DFT results

1. alpha-quartz SiO2, Tc-on-Si substitution, charge +2, spin 1/2, about C2 symmetry, nucleus: Tc with 4 O at 1.74 to 1.75 Å, part of the defect and with the most spin: HSE (remark: transition-metal guests' couplings missed their lab check; the orbital term is left out, and may be large) axial ⁹⁹Tc hyperfine coupling b (A∥ = a + 2b) 112 MHz